Computed values

| Compound | System | Functional | Remark | Spin-spin contribution to the zero-field splitting D [MHz] | Magnitude of the zero-field splitting parameter E (spin-spin contribution only) [MHz] |
|---|---|---|---|---|---|
| diamond (C) | C vacancy adjacent to Si at a substitutional site (v_C–Si_C), charge state 0, total spin 1, approximate point group D3d | r2SCAN on HSE06 geometries | such values missed their lab check; not corrected for spin contamination | 807 | 0.00 |